Calculated properties

| formula | symmetry | case | functional | remark | result |
|---|---|---|---|---|---|
| non-crystalline In–Ga–Zn oxide with [In]:[Ga]:[Zn] = 1:1:2 | - | O atom (bonded to 1 Ga and 3 Zn; 3.55 Å from the defect) at two interstitial H from a split H2 (charge 0; as one H on metal and a hydroxyl; the metals nearest to either H are Zn at 1.6 Å, Zn at 2.5 Å, In at 2.6 Å, In at 2.6 Å and In at 2.8 Å) | r2SCAN | such values missed their lab check; a learned potential made the glass; the sign means little, as η is near 1 | NQCC C_Q for ¹⁷O 1.13 MHz; EFG asymmetry parameter η 0.97 |
| alpha-quartz SiO2 | - | As-Zr pair (As_{Si}–Zr_{Si}), charge 0, spin 1/2, about C1 symmetry, nucleus: O with 2 Si at 1.62 to 1.63 Å, 4.22 Å from the atom with the most spin | r²SCAN on HSE06 geometries | this charge is never the stable one | ¹⁷O quadrupolar coupling constant C_Q -4.90 MHz; integrated spin magnetization in the atom's Voronoi volume 0.016 electrons |
| amorphous Ga-Zn oxide (Ga:Zn = 2:1) | - | Zn atom (bonded to 5 O; to 4 O without the defect; 3.58 Å from the defect) at an O vacancy holding two H (charge 0; as two H on metals; the missing O was bonded to 2 Ga and 1 Zn; nearest metals Ga at 1.7 Å, Zn at 1.8 Å, Ga at 2.1 Å, Ga at 3.0 Å and Ga at 3.3 Å) | r2SCAN | such values missed their lab check; a learned potential made the glass | ⁶⁷Zn C_Q 15.2 MHz; EFG asymmetry parameter η 0.60 |
| single Co atom adsorbed on the Pt(111) surface at 1/4 ML I coverage | - | - | PBEsol | the same calculation in r2SCAN+rVV10 missed its lab check on metal adatoms; the adatom is metastable, as it's lower once it enters or rearranges the surface; the added element's arrangement is assumed | adsorption energy referenced to the isolated gas-phase atom (negative if bound) -4.964 eV |
| one additional O atom incorporated in an amorphous Ti38B25N37 matrix | - | one cell, ground-state site, nearby Ti at 1.93, 2.04 and 2.08 Å | r2SCAN | a most stable site has a host atom moved to another place, and a lower one may have been missed; a learned potential made the glass | vibration frequency of the softest of the three oxygen modes in a static host 346 cm⁻¹; rigid-host ν_vib(O) for the middle of the three modes 355 cm⁻¹; vibrational frequency ν_max of O (highest of 3 modes, fixed host) 432 cm⁻¹ |
| zincite (ZnO) | - | Mg-vacancy pair (Mg_{Zn}–V_{O}), net magnetization 0 μB (q = +2), 1 μB (q = +1) | r2SCAN | one charge is never the lowest (negative U); the pair isn't bound at some charges; this method missed its lab check | E(+2/+1) - E_VBM 1.11 eV; E_CBM - E(+2/+1) 0.15 eV |
| β-Si3N4 | P63/m | Hf-vacancy pair (Hf_{Si}–V_{N}), charge 0, spin 1/2, on the N site with 3 Si at a mean 1.73 Å, about Cs symmetry, nucleus: N with 2 Si at 1.71 Å and 1 Hf at 2.07 Å, 2.07 Å from the atom with the most spin | r²SCAN on HSE06 geometries | - | integrated spin magnetization in the atom's Voronoi volume 0.054 electrons |
| c-Si | - | S-O pair (S_{Si}–O_{i}), net magnetization 0 μB (q = +2), 1 μB (q = +1) | r2SCAN | - | generalized coordinate change ΔQ, charge states +2/+1 2.24 amu^½ Å; largest shift in atomic position between the relaxed +2 and +1 charge states 0.23 Å |
| non-crystalline In–Ga–Zn oxide with [In]:[Ga]:[Zn] = 1:4:1 | - | O atom (neighbours Ga at 1.77 Å (which has 4 O), Zn at 1.89 Å (3 O), Zn at 1.97 Å (4 O); 2.94 Å from the defect) at an O vacancy (charge +2; the missing O was bonded to 3 Ga; nearest metals Ga at 2.3 Å, Ga at 2.3 Å, Ga at 2.9 Å, Zn at 3.0 Å and Ga at 3.0 Å) | r²SCAN with half a core hole | such values missed their lab check; a learned potential made the glass; includes a lasting rearrangement of the glass | defect-induced shift of the same atom's O K-edge onset -0.23 eV; O K-edge absorption centroid shift relative to the same atom without the defect 0.23 eV |
| Au | Fm-3m | in shear on (111) along [1-10], other stresses relaxed | r2SCAN | - | shear modulus G at small strain 12.5 GPa |
| amorphous In-Ga-Zn oxide (In:Ga:Zn = 3:1:1) | - | Zn atom (bonded to 4 O at 1.89 to 2.10 Å), defect-free, quenched sample 5 | LAK on r²SCAN geometries | such values missed their lab check; a learned potential made the glass; the sign means little, as η is near 1 | ⁶⁷Zn C_Q 31.5 MHz |
| non-crystalline In–Ga–Zn oxide with [In]:[Ga]:[Zn] = 3:2:1 | - | Ga atom (bonded to 4 O at 1.82 to 1.83 Å), pristine, quenched model 5 | LAK on r²SCAN geometries | such values missed their lab check; a learned potential made the glass | NQCC C_Q for Ga-71 7.8 MHz |
| a-GaZnO (Ga:Zn = 1:1) | - | Zn atom (bonded to 4 O; 3.38 Å from the defect) at an O vacancy holding two H (charge +2; as one H on metal and a hydroxyl; the missing O was bonded to 2 Ga and 1 Zn; nearest metals Ga at 1.8 Å, Zn at 2.2 Å, Ga at 2.9 Å, Zn at 3.1 Å and Ga at 3.2 Å) | HSE06 on r²SCAN geometries | such values missed their lab check; a learned potential made the glass | ⁶⁷Zn C_Q -14.2 MHz |
| gaseous AlCl3(thf) | - | name: trichloro(tetrahydrofuran)aluminium | binary-encounter-Bethe (BEB) theory on Hartree-Fock orbitals with an ωB97M-V threshold | this method missed its lab check | total electron ionization (EI) cross-section maximum 22.0 Å² |
| non-crystalline In–Ga–Zn oxide with [In]:[Ga]:[Zn] = 4:2:3 | - | O atom (of a hydroxyl; neighbours In at 2.17 Å (which has 5 O), In at 2.32 Å (6 O), In at 2.34 Å (6 O); H at 0.974 Å; 0.97 Å from the defect) at interstitial H (charge +1; as a hydroxyl; nearest metals Zn at 2.4 Å, In at 2.4 Å, In at 2.7 Å, In at 2.8 Å and In at 3.0 Å), 1 eV broadening, energies calibrated against the measured ZnO peak | LAK with a full core hole on r²SCAN geometries | such values missed their lab check; a learned potential made the glass | photon energy at which the O K-edge absorption cross section first reaches 0.25 Mb 533.29 eV; O K-edge absorption centroid position in the 528–548 eV window 539.53 eV; E_peak (O K-edge XAS, peak 1 of 4) 534.9 eV; energy position of oxygen K-edge XANES peak 2 of 4 539.0 eV; position of the 3rd of 4 oxygen K-edge X-ray absorption peaks 542.1 eV; O K-edge XAS peak position (4th of 4 peaks) 546.8 eV |
| one Cr adatom at the triangular-microfaceted B step of the Hf(0001) surface | - | - | transition-state theory on PBEsol | the same calculation in r2SCAN+rVV10 missed its lab check on barriers; only a scale, as the barrier is under 3 kT | per-path rate constant for adatom hopping on the terrace at 25 °C 2.3e+11 s⁻¹; per-path rate constant for adatom hopping on the terrace at 100 °C 3.5e+11 s⁻¹; per-path rate constant for adatom hopping on the terrace at 250 °C 5.6e+11 s⁻¹; per-path rate constant for adatom hopping on the terrace at 400 °C 7.3e+11 s⁻¹ |
| amorphous HfO2 film on a monolayer of WSe2 | - | O atom (bonded to 3 Hf at 2.08 to 2.21 Å; 3.9 Å from the defect's centre; 2.8 Å into the amorphous HfO2 from the interface) at an O vacancy (charge 0; 1.5 Å into the amorphous HfO2 from the interface) in a stack | HSE06 on HSE06+D3(BJ) geometries | one small model of the interface | IAO atomic charge of oxygen in the electronic ground state -0.83 e |
| m-ZrO2 | - | C-Hf pair (C_{O}–Hf_{Zr}), charge +1, spin 1/2, on the O site with 3 Zr at a mean 2.09 Å, about C1 symmetry, nucleus: Hf with 6 O at 2.08 to 2.27 Å and 1 C at 2.22 Å, part of the defect, 2.22 Å from the atom with the most spin | PBEsol on HSE06 geometries | - | integrated spin magnetization in the atom's Voronoi volume 0.022 electrons |
| bare Ir(111) | - | ordered monolayer of the sulfonic acid C4H10O3S (R-SO3H → RSO3* + ½ H2, R = butyl), 5.24 molecules per nm², 1 per cell | rev-vdW-DF2 | this kind of calculation missed its lab check | adlayer thickness from the outermost atom of the uncoated surface to that of the adsorbates, disregarding hydrogen 7.3 Å |
| cubic CdS | F-43m | Ag in an interstitial position | HSE06 | a lower state may be missing; this method missed its lab check | most positive stable charge 1 e; lowest stable charge state q 0.00 e |
| decomposition of surface-bound Al(CH3)F to surface-bound Al(CH3) and fluorine adatom on Rh(100) | - | - | optB88-vdW//rev-vdW-DF2 | this method puts whole depositions too far uphill | energy of reaction with all species adsorbed separately 0.71 eV |
| Nb | Im-3m | substitutional Sc (Nb site) at the 1/2⟨111⟩ dislocation of screw character, Burgers vector b = 1/2⟨111⟩, ξ = ⟨111⟩, linear defect density of 1 per 8.5 Å | RPBE on PBEsol geometries | the same calculation in r2SCAN missed its lab check in other metals | binding energy to the dislocation (positive = attractive) 0.22 eV |
| alpha-Al2O3 | - | Si on the Al site, net magnetization 0 μB (q = -1), 1 μB (q = -2) | r2SCAN | it has rearranged away from the named sites; from an extrapolated curve; such values missed their lab check | Franck–Condon relaxation energy in charge state -2 after a vertical transition from charge state -1 2.55 eV; dimensionless Huang–Rhys coupling constant S for the defect relaxing in charge state -2 from its charge -1 geometry 56 |
| bixbyite Y2O3 | - | Zr-vacancy pair (Zr_{Y}–V_{O}), charge 0, spin 1/2, on the Y site with 6 O at a mean 2.28 Å, about C1 symmetry, nucleus: Y with 5 O at 2.22 to 2.35 Å, 3.76 Å from the atom with the most spin | HSE06 | the isotropic part lacks core polarization | A_iso(⁸⁹Y) -16.3 MHz; anisotropic ⁸⁹Y hyperfine parameter b (A∥ = a + 2b) -1.70 MHz |
| Ru | P63/mmc | Ar at a vacancy trap site, Ar in 12-fold Ru coordination | r2SCAN | - | Bader charge on Ar -0.16 e; V_Bader(Ar) 13.2 Å3 |
| chlorinated monoclinic HfO2(-111), with 9.2 Cl per nm² | - | ligand transfer Cl* + Al(CH3)3 → CH3* + AlCl(CH3)2, which hands CH3 to a top Hf atom (originally bonded to 4 O and 3 Cl), 1.31 nm² cell | ωB97M-V//r²SCAN+rVV10 | not checked against measurements; a far lower form of the product probably exists; includes the strain of a crowded layer | energy of reaction between the separated reactants and the separated products 0.30 eV; energy of the adsorbed products relative to the separated reactants, before desorption -0.19 eV; energy to desorb the gaseous product 0.49 eV |
| O_i near the a-HfO2/a-InGa3Zn2O8 interface | - | located 0.2 Å from interface 1 within a-InGa3Zn2O8, at q = 0 bonded to 1 Hf + 1 O + 1 Zn, at q = -2 bonded to 1 Hf + 1 In + 1 Zn | HISS | one site in one model; includes a wider rearrangement of the stack; the defect moves or rebonds away from this site; not converged with the cell's size; its depth differs with its charge; the same calculation in HSE06 missed its lab check | U_eff = E(q+1) + E(q−1) − 2E(q) at q = -1 -0.13 eV |
| gaseous Mo(acac)2 | - | name: bis(acetylacetonato)molybdenum | G0W0@ωB97X-D3(BJ)//ωB97X-D3(BJ) | not checked against measurements | E_B of occupied level 1 (numbered from the HOMO, degenerate levels grouped) 6.7 eV; E_B of occupied level 2 (numbered from the HOMO, degenerate levels grouped) 7.1 eV; E_B of occupied level 3 (numbered from the HOMO, degenerate levels grouped) 7.4 eV; E_B of occupied level 4 (numbered from the HOMO, degenerate levels grouped) 8.7 eV; E_B of occupied level 5 (numbered from the HOMO, degenerate levels grouped) 9.1 eV; E_B of occupied level 6 (numbered from the HOMO, degenerate levels grouped) 9.7 eV |
| amorphous Ga2O3 | - | O atom (bonded to 3 Ga; 2.65 Å from the defect) at an O vacancy holding one H (charge -1; as H on metal; the missing O was bonded to 3 Ga; nearest metals Ga at 2.0 Å, Ga at 2.0 Å, Ga at 2.6 Å, Ga at 2.7 Å and Ga at 3.0 Å) | LAK on r²SCAN geometries | such values missed their lab check; a learned potential made the glass; metals trap two of the electrons | NQCC C_Q for ¹⁷O 4.20 MHz |
| BP:Sn (F-43m, N_Sn = 6.7×10²⁰ cm⁻³, 1.56% of B sites) | - | periodic dopants in charge state q = 0, undoped lattice parameters from r2SCAN, w/o SOC | HSE06 on r²SCAN geometries | this method missed its lab check | calculated band gap change of the undoped host at the same electron concentration in a jellium background -0.021 eV; optical mass m_opt with the donors replaced by host atoms and jellium at the same free-electron count 0.368 m_e; bare plasma frequency ω_p of the dopant-free host with equally many electrons in jellium 1.58 eV |
| the aqueous cleavage of the B-O bond of B(OH)F-OSi(OH)3 (a cluster model of borosilicate glass) by HO2⁻ (keeping its O-O bond) | - | 3 further explicit waters, etchant at 1 mol/L, an alternative to the lowest path found, associative path | LC-ωPBE-D3(BJ)/SMD//B3LYP-D4 | this method missed its lab check | maximum Gibbs energy rise from the reactants or any minimum to a later transition state at 25 °C 88.4 kJ mol⁻¹ |
| GaP:Si (F-43m, [Si] = 1.5×10²¹ cm⁻³, 6.25% of the P sublattice) | - | periodic dopants in charge state q = 0, undoped lattice parameters from r2SCAN, w/o SOC | HSE06 on r²SCAN geometries | not checked against measurements | p/N_A 1; calculated band gap E_g of the undoped host 2.263 eV |